Calculations on BaSF (space group C2/m) with r2SCAN meta-GGA yield a highest mode slope of 5.5 cm-1/GPa, a highest mode Gruneisen parameter of 0.52, a least Gruneisen parameter of modes from 50 cm-1 of 0.4 and a bulk modulus of 47 GPa.